Computed values

formula	system	method	remark	result
amorphous phase of In-Ga-Zn-O with 2:1:2 cation stoichiometry	O atom (bonded to 2 In and 2 Zn; 2.91 Å from the defect) at an O vacancy (charge +2; the missing O was bonded to 3 In; nearest metals In at 2.5 Å, In at 2.5 Å, In at 2.5 Å, In at 3.3 Å and Zn at 3.4 Å)	HSE06 on r2SCAN geometries	such values missed their lab check; a learned potential made the glass; includes a lasting rearrangement of the glass	NQCC C_Q for ¹⁷O -2.02 MHz
non-crystalline Ga-Zn oxide of metal composition Ga:Zn = 5:1	O atom (bonded to 3 Ga at 1.85 to 1.99 Å) (the lower in coupling of 2 such), defect-free quenched configuration #1	DFT-r2SCAN	such values missed their lab check; a learned potential made the glass	NQCC C_Q for ¹⁷O 5.59 MHz; electric field gradient asymmetry parameter 0.31